{"formula": "Al₅GaP₅As", "sg": "Pmm2", "case": "shear strain of +6.75% between the [001] and [010] directions", "xc": "PBEsol", "theoretical VBM–CBM gap [eV]": 0.9}